compound & space group & case & theory & remark & result \\
\hline
MnRh6Al5 & Cmmm & (010) surface, 12.6 Å film & DFT (PBEsol) & - & density of states within about 0.2 eV of the Fermi level 0.467 states/eV per atom; spin polarisation near the Fermi level 18.05 %; largest spin moment on one atom 3.403 μB \\
H3Sn2PCO3Cl2 & P-1 & N substituting for C, 1 in 4 & r²SCAN+rVV10 & - & lattice constant a 4.730 Å; lattice constant b 6.079 Å; lattice constant c 13.36 Å; mean distance from the doped site to its 3 nearest neighbours 1.032 Å; change in volume per atom -0.538 % \\
cubic BaFeO3 & Pm-3m & substitutional rubidium on the barium site (RbBa), 1 in every 7 substituted & r2SCAN meta-GGA & doubtful: it includes the strain energy of another functional's geometry & substitution energy 4.92 eV \\
orthorhombic AlPt5 & Cmmm & substitutional gold on the platinum site (AuPt) (site 1 of 3), 1 in every 30 substituted & DFT (PBEsol) & - & density of states within about 0.4 eV of the Fermi level 0.707 states/eV per atom \\